First-principles data

According to MACE-MPA-0 (machine-learned potential), the point defect Sn_{V} in sulvanite Cu3VS4 (1 in 4) has a substitutional energy of 3.78 eV.
According to LDA, Sb substituting for Si (site 3 of 4) in Ge2Si (P3m1) (1 in 12) (remark: doubtful: it includes the strain energy of another functional's geometry) has a substitutional energy of 0.86 eV.
At the LAK level, the point defect Si_{P} in In4N3P (P-43m, no. 215) (1 in 4) (remark: doubtful: it includes the strain energy of another functional's geometry) shows a substitutional energy of 2.93 eV.
According to LDA, Pt substituting for Cr in CuCr2S4 (I41/amd) (1 in 8) (remark: doubtful: it includes the strain energy of another functional's geometry) has a substitutional energy of 0.75 eV.
According to PBEsol+D3(BJ), the point defect Sn_{Ga} in zinc-blende GaN (1 in 16) (remark: doubtful: it includes the strain energy of another functional's geometry) has a substitutional energy of 2.30 eV.
According to SevenNet-0 (machine-learned potential), Si substituting for C in Zr3CN2 (P-1) (1 in 4) has a substitutional energy of 3.01 eV.
According to PET-OMAD-S (machine-learned potential), Sb substituting for Zr (site 1 of 2) in HfZr2S2Se2Te2 (C2) (1 in 6) (remark: doubtful: it includes the strain energy of another functional's geometry) has a substitutional energy of 3.47 eV.
According to SevenNet-l3i5 (machine-learned potential), the point defect Sn_{Ge} in hexagonal-diamond Ge (1 in 36) has a substitutional energy of 0.11 eV.
According to PBE, the point defect Ga_{Si} (site 1 of 5) in W3GeSi5 (Cm, no. 8) (1 in 15) (remark: doubtful: it includes the strain energy of another functional's geometry) has a substitutional energy of 0.57 eV.
According to optB88-vdW, Ta substituting for Mo in MoO3 (Pm-3m) (1 in 8) (remark: doubtful: it includes the strain energy of another functional's geometry) has a substitutional energy of -2.02 eV.
According to r2SCAN, the point defect P_{Sn} in ordered Sn0.25Si0.75C (P-43m, no. 215) (1 in 4) (remark: doubtful: it includes the strain energy of another functional's geometry) has a substitutional energy of -1.25 eV.
At the PBE level, Si substituting for P in Nb2AsP (Imm2) (1 in 9) (remark: doubtful) shows a substitutional energy of 1.42 eV.
According to PBE, the point defect N_{O} in cuprite-type Ag2O (1 in 8) (remark: doubtful) has a substitutional energy of 2.97 eV.
At the vdW-DF2 level, the point defect C_{N} (site 1 of 6) in In5AlN6 (P3m1, no. 156) (1 in 18) (remark: doubtful: it includes the strain energy of another functional's geometry) shows a substitutional energy of 2.85 eV.
According to r²SCAN+D3(BJ), the point defect Br_{Cl} in alpha-BeCl2 (Ibam, no. 72) (1 in 20) has a substitutional energy of 0.55 eV.
According to PET-MAD-S 1.6 (machine-learned potential), the point defect Bi_{As} in SrCuNiAs2 (I-4m2, no. 119) (1 in 10) has a substitutional energy of 0.91 eV.
According to r²SCAN+rVV10+SOC, Zn substituting for In (site 3 of 4) in In4GaAs2Sb3 (Cm) (1 in 12) (remark: doubtful: it includes the strain energy of another functional's geometry) has a substitutional energy of 0.36 eV.
At the LDA level, the point defect Al_{Si} in stishovite (SiO2) (P42/mnm, no. 136) (1 in 8) shows a substitutional energy of 1.11 eV.
At the LDA level, the point defect In_{Ga} (site 2 of 5) in Ga5AlAs6 (P3m1, no. 156) (1 in 15) (remark: doubtful: it includes the strain energy of another functional's geometry) shows a substitutional energy of 0.33 eV.
At the LAK level, the point defect P_{C} (site 2 of 2) in Zr2CN (P-3m1, no. 164) (1 in 9) (remark: doubtful: it includes the strain energy of another functional's geometry) shows a substitutional energy of 0.55 eV.
According to PBE, Te substituting for I in AgI (I4/mmm) (under -0.8% of biaxial strain in the (001) plane, 1 in 16) (remark: doubtful: it includes the strain energy of another functional's geometry) has a substitutional energy of 1.01 eV.
According to MACE-MPA-0 (machine-learned potential), Ge substituting for Al in InAlP2 (P-4m2) (1 in 8) has a substitutional energy of 1.65 eV.
At the MACE-MPA-0 (machine-learned potential) level, the point defect S_{N} in InBNSb (R3m, no. 160) (1 in 7) shows a substitutional energy of -0.11 eV.
According to SevenNet-l3i5 (machine-learned potential), Sb substituting for As (next to 1 Al and 3 In) in In3Al4P5As2 (P1) (1 in 4) has a substitutional energy of 0.65 eV.
According to r²SCAN+SOC, the point defect Pb_{Al} in ordered WAl0.5Ga0.5B (C2, no. 5) (1 in 5) (remark: doubtful: it includes the strain energy of another functional's geometry) has a substitutional energy of 4.06 eV.
At the revTPSS level, the point defect P_{Sb} in B3 AlSb (1 in 16) (remark: doubtful: it includes the strain energy of another functional's geometry) shows a substitutional energy of -0.67 eV.
At the SevenNet-0 (machine-learned potential) level, the point defect As_{Se} (site 2 of 3) in Pb4SnSe5 (R-3m, no. 166) (1 in 20) shows a substitutional energy of 1.21 eV.
According to PBE+D3(BJ), the point defect P_{S} (site 3 of 3) in ordered MoS0.75Se1.25 (P3m1, no. 156) (1 in 9) has a substitutional energy of 1.65 eV.
According to LDA, the point defect Bi_{Sn} (site 2 of 2) in ordered Sn0.75Ge0.25O2 (Immm, no. 71) (1 in 6) has a substitutional energy of 3.01 eV.
According to r2SCAN, the point defect Ni_{Co} in CsCo2As2 (I4/mmm, no. 139) (1 in 10) has a substitutional energy of 0.05 eV.
At the PBEsol level, the point defect Mg_{Al} in Bi2FeAlO6 (R3, no. 146) (1 in 4) shows a substitutional energy of 1.72 eV.
At the PBEsol level, the point defect Al_{Sn} (next to 4 Sn) in Sn2Si (Imma, no. 74) (1 in 20) (remark: doubtful: it includes the strain energy of another functional's geometry) shows a substitutional energy of 0.24 eV.